Sr2OS (R-3m), (11-20) slab, t_film = 3.9 Å
functional: PBE0@PBE
ionization potential (IP): 5.34 eV